Computed values

At the rev-vdW-DF2 level, CH3NHCH2CH2N(CH3)CH3 on Si-terminated CoSi2(111) (remark: this method missed its lab check on binding energies) shows a harmonic free energy of adsorption at 10 Pa (200 °C) of -0.16 eV, a harmonic free energy of adsorption at 10 Pa (300 °C) of 0.15 eV and a harmonic free energy of adsorption at 10 Pa (400 °C) of 0.47 eV.
At the r2SCAN+rVV10//rev-vdW-DF2 level, H2 adsorbed on Al/Sc-terminated Al3Sc(111) (remark: the same calculation in rev-vdW-DF2 missed its lab check on binding energies) shows a harmonic free energy of adsorption at 10 Pa (200 °C) of 0.64 eV, a harmonic free energy of adsorption at 10 Pa (300 °C) of 0.82 eV and a harmonic free energy of adsorption at 10 Pa (400 °C) of 1.00 eV.
According to optB88-vdW//rev-vdW-DF2, cyclo[CH(SiCl3)CHCHCHCH] on Si-terminated tetragonal MoSi2(112) (remark: the same calculation in rev-vdW-DF2 missed its lab check on binding energies) has a harmonic free energy of adsorption at 10 Pa (200 °C) of -0.47 eV, a harmonic free energy of adsorption at 10 Pa (300 °C) of -0.16 eV and a harmonic free energy of adsorption at 10 Pa (400 °C) of 0.15 eV.
At the optB88-vdW//rev-vdW-DF2 level, cyclo[CH2CH2CH2CH2CHCH]* on Si-terminated C54-TiSi2(111) (remark: the same calculation in rev-vdW-DF2 missed its lab check on binding energies) shows a harmonic free energy of adsorption at 10 Pa (200 °C) of 0.51 eV, a harmonic free energy of adsorption at 10 Pa (300 °C) of 0.79 eV and a harmonic free energy of adsorption at 10 Pa (400 °C) of 1.06 eV.
At the RPBE//rev-vdW-DF2 level, SiH2I2 on Ni-terminated δ-Ni2Si(100), axes b < a < c (remark: the same calculation in rev-vdW-DF2 missed its lab check on binding energies; an adsorbate has partly split; some starts fell apart, so it may be short-lived) shows a harmonic free energy of adsorption at 10 Pa (200 °C) of 0.00 eV, a harmonic free energy of adsorption at 10 Pa (300 °C) of 0.27 eV and a harmonic free energy of adsorption at 10 Pa (400 °C) of 0.55 eV.
At the r2SCAN+rVV10//rev-vdW-DF2 level, SiH3CH3 adsorbed on Mo(110) (remark: the same calculation in rev-vdW-DF2 missed its lab check on binding energies; some starts fell apart, so it may be short-lived) shows a harmonic free energy of adsorption at 10 Pa (200 °C) of -1.14 eV, a harmonic free energy of adsorption at 10 Pa (300 °C) of -0.88 eV and a harmonic free energy of adsorption at 10 Pa (400 °C) of -0.63 eV.
At the r2SCAN+rVV10//rev-vdW-DF2 level, Al(CH3)BrCl adsorbed on Al-terminated Al3Ta(110) (remark: the same calculation in rev-vdW-DF2 missed its lab check on binding energies) shows a harmonic free energy of adsorption at 10 Pa (200 °C) of -0.83 eV, a harmonic free energy of adsorption at 10 Pa (300 °C) of -0.56 eV and a harmonic free energy of adsorption at 10 Pa (400 °C) of -0.30 eV.
According to rev-vdW-DF2, H2 on Si-terminated Mo3Si(110) (remark: this method missed its lab check on binding energies) has a harmonic free energy of adsorption at 10 Pa (200 °C) of 0.65 eV, a harmonic free energy of adsorption at 10 Pa (300 °C) of 0.85 eV and a harmonic free energy of adsorption at 10 Pa (400 °C) of 1.05 eV.
According to RPBE//rev-vdW-DF2, adsorbed TaF4 on ε-TaN(10-11) (N termination) (remark: the same calculation in rev-vdW-DF2 missed its lab check on binding energies) has a harmonic free energy of adsorption at 10 Pa (200 °C) of -1.63 eV, a harmonic free energy of adsorption at 10 Pa (300 °C) of -1.33 eV and a harmonic free energy of adsorption at 10 Pa (400 °C) of -1.04 eV.
According to optB88-vdW//rev-vdW-DF2, Ir(MeCp)(chd) adsorbed on Ir(211) (chd: 1,3-cyclohexadiene) (remark: the same calculation in rev-vdW-DF2 missed its lab check on binding energies; some starts fell apart, so it may be short-lived) has a harmonic free energy of adsorption at 10 Pa (200 °C) of -3.31 eV, a harmonic free energy of adsorption at 10 Pa (300 °C) of -2.99 eV and a harmonic free energy of adsorption at 10 Pa (400 °C) of -2.67 eV.
According to optB88-vdW//rev-vdW-DF2, CH3CHCH2 adsorbed on Si-terminated MnP-type RhSi(011) (axes b < a < c) (remark: the same calculation in rev-vdW-DF2 missed its lab check on binding energies) has a harmonic free energy of adsorption at 10 Pa (200 °C) of 0.33 eV, a harmonic free energy of adsorption at 10 Pa (300 °C) of 0.61 eV and a harmonic free energy of adsorption at 10 Pa (400 °C) of 0.88 eV.
According to rev-vdW-DF2, NH3 adsorbed on the (010) surface of NiSi with mixed Ni/Si termination (lattice parameters b < a < c) (remark: this method missed its lab check on binding energies) has a harmonic free energy of adsorption at 10 Pa (200 °C) of 0.08 eV, a harmonic free energy of adsorption at 10 Pa (300 °C) of 0.31 eV and a harmonic free energy of adsorption at 10 Pa (400 °C) of 0.54 eV.
According to optB88-vdW//rev-vdW-DF2, RhCp(CO)2 adsorbed on Rh(111) (remark: the same calculation in rev-vdW-DF2 missed its lab check on binding energies) has a harmonic free energy of adsorption at 10 Pa (200 °C) of -1.78 eV, a harmonic free energy of adsorption at 10 Pa (300 °C) of -1.49 eV and a harmonic free energy of adsorption at 10 Pa (400 °C) of -1.21 eV.
According to optB88-vdW//rev-vdW-DF2, Al(CH3)Cl2 on Al-terminated RuAl(100) (remark: the same calculation in rev-vdW-DF2 missed its lab check on binding energies) has a harmonic free energy of adsorption at 10 Pa (200 °C) of -0.87 eV, a harmonic free energy of adsorption at 10 Pa (300 °C) of -0.60 eV and a harmonic free energy of adsorption at 10 Pa (400 °C) of -0.33 eV.
According to RPBE//rev-vdW-DF2, Al(CH3)3 on the (10-11) surface of ruthenium (remark: the same calculation in rev-vdW-DF2 missed its lab check on binding energies; some starts fell apart, so it may be short-lived) has a harmonic free energy of adsorption at 10 Pa (200 °C) of 0.31 eV, a harmonic free energy of adsorption at 10 Pa (300 °C) of 0.59 eV and a harmonic free energy of adsorption at 10 Pa (400 °C) of 0.87 eV.
According to r2SCAN+rVV10//rev-vdW-DF2, Ti(C6H6)2 adsorbed on Al-terminated Al3Ti(110) (remark: the same calculation in rev-vdW-DF2 missed its lab check on binding energies) has a harmonic free energy of adsorption at 10 Pa (200 °C) of 0.52 eV, a harmonic free energy of adsorption at 10 Pa (300 °C) of 0.77 eV and a harmonic free energy of adsorption at 10 Pa (400 °C) of 1.03 eV.
At the optB88-vdW//rev-vdW-DF2 level, Cu(Me-amd) adsorbed on Al-terminated θ-CuAl2(001) (Me-amd: N,N'-dimethylacetamidinate) (remark: the same calculation in rev-vdW-DF2 missed its lab check on binding energies; some starts fell apart, so it may be short-lived) shows a harmonic free energy of adsorption at 10 Pa (200 °C) of -2.90 eV, a harmonic free energy of adsorption at 10 Pa (300 °C) of -2.58 eV and a harmonic free energy of adsorption at 10 Pa (400 °C) of -2.28 eV.
At the r2SCAN+rVV10//rev-vdW-DF2 level, Al(CH3CH(CH2)CH3)2Cp/RhAl(110) (Al/Rh termination) (remark: the same calculation in rev-vdW-DF2 missed its lab check on binding energies; some starts fell apart, so it may be short-lived) shows a harmonic free energy of adsorption at 10 Pa (200 °C) of -1.43 eV, a harmonic free energy of adsorption at 10 Pa (300 °C) of -1.10 eV and a harmonic free energy of adsorption at 10 Pa (400 °C) of -0.77 eV.
At the optB88-vdW//rev-vdW-DF2 level, atomic Br adsorbed on Si-terminated TiSi(210) (axes b < c < a) (remark: the same calculation in rev-vdW-DF2 missed its lab check on binding energies) shows a harmonic free energy of adsorption at 10 Pa (200 °C) of -2.30 eV, a harmonic free energy of adsorption at 10 Pa (300 °C) of -2.10 eV and a harmonic free energy of adsorption at 10 Pa (400 °C) of -1.90 eV.
According to r2SCAN+rVV10//rev-vdW-DF2, WF5 on Si-terminated tetragonal WSi2(112) (remark: the same calculation in rev-vdW-DF2 missed its lab check on binding energies; some starts fell apart, so it may be short-lived) has a harmonic free energy of adsorption at 10 Pa (200 °C) of -1.21 eV, a harmonic free energy of adsorption at 10 Pa (300 °C) of -0.91 eV and a harmonic free energy of adsorption at 10 Pa (400 °C) of -0.62 eV.
According to optB88-vdW//rev-vdW-DF2, SiH4 on the (111) surface of nickel (remark: the same calculation in rev-vdW-DF2 missed its lab check on binding energies; some starts fell apart, so it may be short-lived) has a harmonic free energy of adsorption at 10 Pa (200 °C) of -0.63 eV, a harmonic free energy of adsorption at 10 Pa (300 °C) of -0.42 eV and a harmonic free energy of adsorption at 10 Pa (400 °C) of -0.22 eV.
At the r2SCAN+rVV10//rev-vdW-DF2 level, ZrBr3 adsorbed on Si-terminated ZrSi2(021) (axes c < a < b) (remark: the same calculation in rev-vdW-DF2 missed its lab check on binding energies) shows a harmonic free energy of adsorption at 10 Pa (200 °C) of -2.14 eV, a harmonic free energy of adsorption at 10 Pa (300 °C) of -1.85 eV and a harmonic free energy of adsorption at 10 Pa (400 °C) of -1.57 eV.
At the optB88-vdW//rev-vdW-DF2 level, CH3C(CH3)NH adsorbed on W(110) (remark: the same calculation in rev-vdW-DF2 missed its lab check on binding energies) shows a harmonic free energy of adsorption at 10 Pa (200 °C) of -0.86 eV, a harmonic free energy of adsorption at 10 Pa (300 °C) of -0.57 eV and a harmonic free energy of adsorption at 10 Pa (400 °C) of -0.28 eV.
According to rev-vdW-DF2, Al(N(CH3)2)2Cp adsorbed on Al/Co-terminated CoAl(110) (remark: this method missed its lab check on binding energies; the program warned about an electronic state) has a harmonic free energy of adsorption at 10 Pa (200 °C) of -1.76 eV, a harmonic free energy of adsorption at 10 Pa (300 °C) of -1.41 eV and a harmonic free energy of adsorption at 10 Pa (400 °C) of -1.06 eV.